Simulation summary

At the r²SCAN level, La4Co2Sn5 (C2/m) shows a mean E_vac for a set of vacancies of 1.43 eV.
At the r²SCAN+rVV10 level, SmCrB4 (Pbam) shows a bulk modulus K of 201 GPa.